Computed values

According to r²SCAN, the (11-20) face of wurtzite boron nitride has a surface formation energy of 2.39 J/m^2. According to r²SCAN, the (102) face of tetragonal CsNbTeO6 [No. 91] (remark: may be polar) has a surface formation energy of 1.10 J/m^2. According to r²SCAN, the (110) face of tetragonal titanium tungsten boride (TiW2B4) [No. 131] has a surface formation energy of 2.66 J/m^2. According to r²SCAN, the (0001) face of rhombohedral KSc2HfTaN5 [No. 160] has a surface formation energy of 0.67 J/m^2. At the r²SCAN level, the (40-1) face of monoclinic ordered ZnSnAs0.5P1.5 [No. 5] shows a surface formation energy of 0.85 J/m^2. According to r2SCAN+rVV10, the (0001) face of rhombohedral Ga3GeTe2 [No. 160] has a surface formation energy of 0.15 J/m^2. In experiments on ZrC (Fm-3m), the mean surface energy is 0.9 J/m². According to DFT-LDA, the (100) surface of rock-salt ZrC [Fm-3m] has a surface formation energy of 1.96 J/m^2. According to r2SCAN+D4, the (0001) face of hexagonal gold bismuth antimonide (Au4Bi2Sb3) [No. 194] has a surface formation energy of 0.44 J/m^2. At the r²SCAN level, the (010) face of orthorhombic scandium gallium germanide (ScGaGe) [No. 63] shows a surface formation energy of 0.79 J/m^2. At the r²SCAN level, the (100) surface of Li2ZnMn3O8 [P213] shows a surface formation energy of 1.18 J/m^2. According to r2SCAN+rVV10, the (001) face of orthorhombic gallium(III) telluride [No. 20] has a surface formation energy of 0.48 J/m^2. At the r²SCAN level, the (10-10) face of trigonal lithium gallium niobium oxide (Li7GaNb8O16) [No. 164] (remark: may be polar) shows a surface formation energy of 1.60 J/m^2.